Simulation summary

formula & space group & system & method & result \\
\hline
Li$_{2}$(UO$_{2}$)$_{3}$(P$_{2}$O$_{7}$)$_{2}$ & P$\bar{1}$ & - & DFT-HSE06 & calculated energy gap 4.60 eV \\
CaYAuSn & F-43m & 197Au Mössbauer spectrum & DFT-r2SCAN & Au Mössbauer ΔE$_{Q}$ 0.00 mm/s \\